{"formula": "T-phase (P42/nmc) HfO₂ (101) film with 6 layers of metal ions and vacuum on both sides", "case": "indexed on a 3.6 × 3.6 × 5.2 Å cell, 1×2 cell, bare, doped with 2 Al for Hf and 1 O vacancy per 89 Å² cell, dopants in the second cation layer", "xc": "r2SCAN on r2SCAN+rVV10 geometries", "remark": "not checked against measurements; the doped film is only metastable", "solution energy relative to corundum and monoclinic HfO₂ [eV per Al]": 0.220, "dopant-induced shift in the vacuum-level step ΔE_vac (dopant side minus far side) [eV]": -0.80}
{"formula": "clean Mo(110)", "case": "inhibitor layer of pivalic acid (bound by tBuCOOH → C5H9O* + O* + ½ H2), simulation cell cross-section 1.54 nm²", "xc": "RPBE//r2SCAN+rVV10", "remark": "r2SCAN+rVV10 missed its lab check on layers' densities and losses; the first product reacted further", "mean reaction energy of the molecules added between 0 and 0.7 per nm² [eV]": -2.33, "mean reaction energy of the molecules added between 0.7 and 1.3 per nm² [eV]": -2.35, "mean reaction energy of the molecules added between 1.3 and 2 per nm² [eV]": -1.95, "mean reaction energy of the molecules added between 2 and 2.6 per nm² [eV]": -1.25, "mean reaction energy of the molecules added between 2.6 and 3.3 per nm² [eV]": 1.37}
{"formula": "clean Cu(111)", "case": "ordered monolayer of the alcohol C12H26O (R-OH → RO* + ½ H2, R = dodecyl)", "xc": "BEEF-vdW on rev-vdW-DF2 geometries", "remark": "not checked against measurements; a small difference, which magnifies errors", "ΔE_rxn per additional molecule for a coverage change from 3.64 to 4.55 nm⁻² (exothermic if negative) [eV]": -0.3, "ΔE_rxn per additional molecule for a coverage change from 4.55 to 5.21 nm⁻² (exothermic if negative) [eV]": 0.5}
{"formula": "a-InGaZnO (In:Ga:Zn = 2:1:1)", "case": "O atom (of a hydroxyl; neighbours Ga at 2.06 Å (which has 5 O), In at 2.12 Å (5 O), Zn at 2.21 Å (4 O); H at 0.980 Å; 0.98 Å from the defect) at interstitial H (charge -1; as a hydroxyl; nearest metals In at 2.5 Å, Zn at 2.6 Å, Ga at 2.6 Å, In at 2.6 Å and In at 3.0 Å)", "xc": "r2SCAN meta-GGA", "remark": "not checked against measurements; a learned potential made the glass; it may ionize in a larger cell; metals trap two of the electrons, and in HSE06 such forms are almost never as stable as charge +1; includes a lasting rearrangement of the glass; without the cell's charged background, about 0.2 eV higher per unit of positive charge; with the core hole its sign may differ", "initial-state O 1s binding energy relative to the average for oxygen in the defect-free film [eV]": 0.69, "initial-state O 1s core-level binding energy shift relative to the same atom in the defect-free structure [eV]": 0.85}
{"formula": "gaseous Co(O2CH)2", "case": "name: bis(formato)cobalt", "xc": "r2SCAN-D4//ωB97X-D3(BJ)", "doublet–quartet electronic energy gap (ED − EQ) [eV]": 0.26}
{"formula": "3C-silicon carbide", "case": "cobalt in an interstitial position (Coᵢ)", "xc": "r2SCAN meta-GGA", "remark": "a lower state may be missing", "number of singly occupied orbitals in the +3 charge state": 0.0, "number of singly occupied orbitals in the +2 charge state": 1, "number of singly occupied orbitals in the +1 charge state": 2, "number of singly occupied orbitals in the 0 charge state": 1, "number of singly occupied orbitals in the -1 charge state": 0.0, "local magnetic moment on the Co atom in charge state +2, within its PAW sphere [μB]": 0.83}
{"formula": "adatom of S on the S face on free-standing monolayer WSSe (Janus 2H)", "xc": "rev-vdW-DF2", "remark": "such values missed their lab check", "acceptor ionization energy (0/-) [eV]": 2.05, "(0/-) acceptor level below the conduction band [eV]": -0.30, "ε(0/-1) vs. vacuum [eV]": -3.59}
{"formula": "Si(100)-(2×1), with one Cl on each dimer atom, after replacing 0.8 Cl per nm² by F", "case": "reaction Cl(surface) + 1/2 F2(g) → F(surface) + 1/2 Cl2(g), 1.18 nm² cell", "xc": "RPBE//r2SCAN+rVV10", "remark": "r2SCAN+rVV10 missed its lab check on metals", "mean energy change of the reaction on going from zero to this coverage [eV]": -2.07}
{"formula": "a-InGaZnO (In:Ga:Zn = 4:1:1)", "case": "O atom (bonded to 3 In at 2.04 to 2.11 Å), quenched structure 2, no defects", "xc": "r2SCAN with semicore states", "remark": "such values missed their lab check; a learned potential made the glass", "¹⁷O QCC (C_Q) [MHz]": 4.41}
{"formula": "Ru(tmm) adsorbed on Ru(10-15)", "case": "tmm: trimethylenemethane", "xc": "RPBE//rev-vdW-DF2", "remark": "the same calculation in rev-vdW-DF2 missed its lab check", "formation energy with Ru(s), CH₄(g) and H₂(g) as reference states [eV]": 3.79}
{"formula": "CO on Si-terminated tetragonal MoSi₂(112) with 7.3 preadsorbed O atoms per nm²", "case": "cell cross-section 1.24 nm^2", "xc": "r2SCAN+rVV10//rev-vdW-DF2", "remark": "the same calculation in rev-vdW-DF2 missed its lab check on clean surfaces; the surface itself rearranges; the layer rearranges into a lower form than its reference; the layer has a lower arrangement that the search missed; may include a further rebuilding of the surface", "adsorption energy E_ads (negative = bound) [eV]": -1.34, "ΔE_ads relative to the clean surface (positive = weaker adsorption) [eV]": -0.63}
{"formula": "Kr + Pb system (two neutral atoms in free space)", "case": "best candidate found for the electronic ground state", "xc": "scalar-relativistic r2SCAN", "energy gap between the two lowest electronic configurations found at 0.35 Å [eV]": 0.73, "energy gap between the two lowest electronic configurations found at 0.4 Å [eV]": 0.50, "energy gap between the two lowest electronic configurations found at 0.45 Å [eV]": 0.31, "energy gap between the two lowest electronic configurations found at 0.5 Å [eV]": 0.17, "energy gap between the two lowest electronic configurations found at 0.6 Å [eV]": 0.54, "energy gap between the two lowest electronic configurations found at 0.7 Å [eV]": 0.86}